Q: What does PBEsol give for HfO2 (space group Pbca)?
A: The static dielectric constant is 18.9.
Measurements on HfO2 (phase not stated) find a static permittivity of 21 (approximate value).

Task: estimate the PBEsol result for NaH (space group P63/mmc).
Answer: static dielectric constant 10.2